{"compound": "La3Au2Ge2 (lanthanum gold germanide)", "space_group": "C2/m, No. 12", "method": "DFT-r2SCAN", "elastic constant (C46) [GPa]": 4.6}
{"compound": "Sr6Bi2SbP", "space_group": "P21/c", "method": "r2SCAN+rVV10", "elastic constant (C46) [GPa]": -1.4}
{"compound": "BiScO3 (bismuth scandium oxide)", "space_group": "P2_1/c, No. 14", "method": "DFT-r2SCAN", "elastic constant (C11) [GPa]": 104, "elastic constant (C12) [GPa]": 48.3, "elastic constant (C13) [GPa]": 66.0, "elastic constant (C22) [GPa]": 160, "elastic constant (C23) [GPa]": 49.3, "elastic constant (C33) [GPa]": 168}
{"compound": "ZrNiIr intermetallic", "space_group": "Imma, No. 74", "method": "DFT-r2SCAN", "elastic constant (C44) [GPa]": 105, "elastic constant (C55) [GPa]": 122, "elastic constant (C66) [GPa]": 74.4}
{"compound": "TiGeO4", "space_group": "I-4m2", "method": "DFT-r2SCAN", "elastic constant (C11) [GPa]": 367, "elastic constant (C12) [GPa]": 121, "elastic constant (C13) [GPa]": 152, "elastic constant (C33) [GPa]": 264, "elastic constant (C44) [GPa]": 65.7, "elastic constant (C66) [GPa]": 71.7}
{"compound": "Co2Pd2Pt3", "space_group": "C2/m", "method": "DFT-r2SCAN", "elastic constant (C46) [GPa]": -9.3}
{"compound": "Y2Rh3Ge5 (yttrium rhodium germanide)", "space_group": "Ibam, No. 72", "method": "DFT-r2SCAN", "elastic constant (C44) [GPa]": 71.4, "elastic constant (C55) [GPa]": 22.2, "elastic constant (C66) [GPa]": 64.1}
{"compound": "ZnCoO(PO4)", "space_group": "P-1, No. 2", "method": "r2SCAN+U", "elastic constant (C45) [GPa]": 5.0, "elastic constant (C46) [GPa]": 6.8, "elastic constant (C56) [GPa]": 10.5}
{"compound": "MgSb4Se7", "space_group": "C2/m, No. 12", "method": "r2SCAN+rVV10", "elastic constant (C44) [GPa]": 9.6, "elastic constant (C55) [GPa]": 14.6, "elastic constant (C66) [GPa]": 38.2, "elastic constant (C15) [GPa]": -0.3, "elastic constant (C25) [GPa]": 0.8, "elastic constant (C35) [GPa]": 1.1}
{"compound": "C2H9Ag2N2S3Sb", "space_group": "Pc, No. 7", "method": "r2SCAN+rVV10", "elastic constant (C44) [GPa]": 9.4, "elastic constant (C55) [GPa]": 13.7, "elastic constant (C66) [GPa]": 9.3, "elastic constant (C15) [GPa]": -0.7, "elastic constant (C25) [GPa]": 0.1, "elastic constant (C35) [GPa]": 2.3}
{"compound": "KC4O3SF9", "space_group": "P-1, No. 2", "method": "r2SCAN+rVV10", "elastic constant (C11) [GPa]": 30.6, "elastic constant (C12) [GPa]": 12.5, "elastic constant (C13) [GPa]": 9.7, "elastic constant (C22) [GPa]": 28.8, "elastic constant (C23) [GPa]": 11.4, "elastic constant (C33) [GPa]": 36.5}
{"compound": "Nb2IrS6 (niobium iridium sulfide)", "space_group": "C2/m, No. 12", "method": "r2SCAN+rVV10", "elastic constant (C11) [GPa]": 44.1, "elastic constant (C12) [GPa]": 15.3, "elastic constant (C13) [GPa]": 15.4, "elastic constant (C22) [GPa]": 177, "elastic constant (C23) [GPa]": 38.5, "elastic constant (C33) [GPa]": 143}
{"compound": "YZrPt2", "space_group": "Amm2", "method": "DFT-r2SCAN", "elastic constant (C11) [GPa]": 191, "elastic constant (C12) [GPa]": 113, "elastic constant (C13) [GPa]": 145, "elastic constant (C22) [GPa]": 155, "elastic constant (C23) [GPa]": 114, "elastic constant (C33) [GPa]": 194}
{"compound": "C9H11NO6S", "space_group": "P-1", "method": "r2SCAN+rVV10", "elastic constant (C45) [GPa]": -0.8, "elastic constant (C46) [GPa]": 1.2, "elastic constant (C56) [GPa]": -0.7}
{"compound": "MgTi2NiIr2Al2", "space_group": "P-4m2, No. 115", "method": "DFT-r2SCAN", "elastic constant (C11) [GPa]": 333, "elastic constant (C12) [GPa]": 62.8, "elastic constant (C13) [GPa]": 151, "elastic constant (C33) [GPa]": 234, "elastic constant (C44) [GPa]": 134, "elastic constant (C66) [GPa]": 46.2}
{"compound": "Nb2Ir2GaBi intermetallic", "space_group": "I-42d, No. 122", "method": "DFT-r2SCAN", "elastic constant (C11) [GPa]": 258, "elastic constant (C12) [GPa]": 139, "elastic constant (C13) [GPa]": 136, "elastic constant (C33) [GPa]": 255, "elastic constant (C44) [GPa]": 74.3, "elastic constant (C66) [GPa]": 76.3}